With rev-vdW-DF2, we obtain for AgBaO2(001) surface in Cmcm, #63 (t_film = 4.4 Å) an electron affinity of 4.26 eV. With r2SCAN, we obtain for CaNiP2Zn(100) surface in I-4m2, #119 (t_film = 5.8 Å) a specific surface energy of 0.97 J m-2. Calculations on a neutral Zn vacancy in Ba2ZnWO6 in Fm-3m (40-atom cell) with PBEsol (remark: doubtful: the moment doesn't fit the electron count, so bands are partly filled on this k-mesh) yield a net magnetic moment of the simulation cell (spin only) of 1.891 Bohr magnetons and a largest local magnetic moment (spin contribution) of 0.141 Bohr magnetons. Calculations on Al2PAs in Pmc21 with GFN1-xTB (tight binding) yield a V/N of 21.4 Å3/atom. Calculations on the In_Sn defect in alpha-OSn in P4/nmm, #129 (with 25% indium) with PBE+D3(BJ) yield a mean density of states in a window of roughly ±0.4 eV centred on E_F of 0.171 states/eV per atom. Calculations on a (10-10) slab of Sr (roughly 11 Å in thickness, outermost Sr sites occupied by Pb) with HSE06 (remark: doubtful: this k-mesh is coarse for a metal) yield a WF of 3.04 eV. Calculations on the Cl_Se defect (site 3 of 4) in MoSe8W3 in Pmm2, #25 (substitution level 1/16) with r2SCAN yield a calculated max. energy gap near E_F of 0.776 eV and a calculated occupied-unoccupied gap of 0.000 eV. With PBEsol, we obtain for InN3ScY(010) surface in Imm2, #44 (t_film = 7.0 Å) an electron affinity of 2.77 eV. With r2SCAN, we obtain for the (001) surface plane of molybdomenite (O3PbSe) (t_film = 12.8 Å) a specific surface energy of 0.18 J m-2. Calculations on IrNiSi2(100) surface in Pmn2_1, #31 (t_film = 7.0 Å) with PBE yield a specific surface energy of 1.98 J m-2. Calculations on C2HfSi in R3m, #160 with PBE yield a C11 of 282.8 GPa, a C12 of 90.19 GPa, a C13 of 94.36 GPa, a C33 of 360.6 GPa and a C44 of -3.73 GPa. With PBE0@PBE, we obtain for Zn3S2Se in Imm2 a calculated lowest direct band-gap energy E_dir of 3.667 eV.